We ran GGA-PBEsol on GaAl3N2As2 (Cm) (-1.5% biaxial strain in the (010) plane) and found that its theoretical band gap is 0.0 eV.
We ran r²SCAN+rVV10 on trigonal Ir2Ni (P-3m1, trigonal) and found that its density of electronic states g(E) within roughly 0.2 eV on either side of the Fermi level is 1.157 states/eV per atom and its Fermi velocity averaged over the Fermi surface is 4.341 10⁵ m/s.
We ran HSE06 on Ca6Cd2N (Fm-3m) and found that its cell volume per atom is 29 Å³/atom.
When tetragonal In2AsP (P4/mmm, tetragonal) is calculated with GGA-PBEsol (remark: doubtful), the Fermi velocity averaged over the Fermi surface is 6.789 10⁵ m/s.
When orthorhombic IrCoNiSi6 (Imm2, orthorhombic) is calculated with r²SCAN, the formation energy per atom is -0.5 eV atom⁻¹.
We ran MS2 on D019 V3Sn ((0001) in-plane biaxial strain of -1%) and found that its density of electronic states g(E) within roughly 0.2 eV on either side of the Fermi level is 1.137 states/eV per atom.
We ran rVV10 on VTe5 (Cmcm) and found that its frequency of the lowest Γ-point optical mode (negative values denote imaginary frequencies) is 19.33 cm^-1.
When rhombohedral Li3AuS2 (R32, rhombohedral) is calculated with SG4, the average electron effective mass is 0.62 m_e.
When tetragonal CdRuNi2C (P4/mmm, tetragonal) (+4.5% [100] uniaxial strain) is calculated with GGA-PBEsol, the cell volume per atom is 12 Å³/atom.
When HfW4Si3C8 (P3m1) is calculated with SevenNet-0 (machine-learned potential), the formation energy per atom is 0.2 eV atom⁻¹.
We ran EAM (force field) on orthorhombic Fe3PtPdNi7 (Pmmm, orthorhombic) (sheared by +5.4% between the [010] and [001] axes) and found that its E_strain is 11.22 meV atom⁻¹ and its τ is 5.736 GPa.
When tetragonal Gd4Fe3ReSi4 (I-42m, tetragonal) is calculated with PET-OMat-S (machine-learned potential) (remark: without LO-TO splitting), the highest phonon wavenumber at q = 0 (without LO–TO splitting) is 386 cm^-1.
We ran r²SCAN+SOC on tetragonal HfRh4In2Si (P4/mmm, tetragonal) ((001) in-plane biaxial strain of -2%) and found that its density of electronic states g(E) within roughly 0.2 eV on either side of the Fermi level is 0.400 states/eV per atom and its average in-plane stress (tensile positive) is -4.354 GPa.
When Zr2TiSe3Te3 (P3m1) (at 3 GPa) is calculated with HSE03, the theoretical band gap is 0.0 eV.
When In2Ga5PBi6 (R3m) is calculated with r²SCAN, the cell volume per atom is 32 Å³/atom.
When SrLi2SiTe4 (P-421m) is calculated with GGA-PBEsol, the ΔE vs. I-42m order is 263.3 meV atom⁻¹.
We ran GGA-PBEsol on V4Mo3Mn (P4/mmm) and found that its reflectivity R(λ = 589 nm) is 58.90 %, its index of refraction at 589 nm is 3.509, its 589 nm extinction coefficient is 3.718, its index of refraction at 193 nm is 0.760 and its 193 nm extinction coefficient is 2.463.
When monoclinic Pb4S3Te (C2/m, monoclinic) is calculated with HSE06, the lattice constant a is 14.34 Å, the unit-cell edge length b is 4.311 Å, the lattice constant c is 7.460 Å, the crystallographic density D_x is 7.694 g/cm3, the average nearest-neighbor distance is 3.014 Å and the β (conventional cell) is 99.84 °.
We ran r²SCAN+rVV10 on orthorhombic In4BP4Sb (Imm2, orthorhombic) and found that its theoretical band gap is 0.0 eV.
We ran Stillinger-Weber (force field) on triclinic Zn4Cd6SeSTe8 (P1, triclinic) ((001) in-plane biaxial strain of -0.5%) and found that its cell volume per atom is 30 Å³/atom.
We ran GGA-PBEsol on hexagonal Cr3Fe (P63/mmc, hexagonal) (remark: without LO-TO splitting) and found that its highest phonon wavenumber at q = 0 (without LO–TO splitting) is 314 cm^-1.
We ran r²SCAN on trigonal Cu7Ag2 (P-31m, trigonal) and found that its lattice constant a is 4.580 Å, its lattice constant c is 6.365 Å, its crystallographic density D_x is 9.486 g/cm3, its average nearest-neighbor distance is 2.538 Å, its shortest Cu–neighbor distance in the first coordination shell is 2.486 Å and its first-shell Cu bond distance (max.) is 2.679 Å.
When triclinic C10H10O4Se2 (P-1, triclinic) is calculated with MVS, the average electron effective mass is 1.77 m_e.
When Al5As3Se3 (Pmm2) is calculated with LDA (remark: doubtful: it includes the strain energy of another functional's geometry), the formation energy per atom is -0.6 eV atom⁻¹.